{"formula": "polar o-ZrO2 with 12.5% of the cations replaced by Y and 3.12% of the O sites left vacant as compensation", "case": "lattice-matched to the polar phase's (111) plane under 0% biaxial strain, own minimum-energy orientation, cation disorder from a single Zr28Y4O62 SQS", "xc": "r2SCAN+rVV10", "cell volume normalised by the number of cation sites [Å^3]": 34.78, "average in-plane stress (positive = tensile, negative = compressive) [GPa]": 0.6}
{"formula": "polar orthorhombic (Pca21) Hf0.5Zr0.5O2 with Sn on 6.25% of the cation sites", "case": "(001) film at 0% biaxial strain, one quasi-random Hf15Zr15Sn2O64 cell, uniform polarization reversal through the tetragonal structure", "xc": "r2SCAN+rVV10", "volume per cation site at the transition state [Å^3]": 33.61, "computed Eg (at the transition state) [eV]": 4.60}